Formula	Space group	System	Theory	Surface energy [J/m^2]
La3B2N5	P21/c	(101) surface	DFT (r2SCAN)	1.18
Zn₇Ta₆ (202̄5)	No. 166	-	DFT (r2SCAN)	2.41
Hf₄SiC₂ (001)	No. 63	-	r²SCAN+rVV10	2.50
VSc₃N₄ (201)	No. 65	-	DFT (r2SCAN)	1.32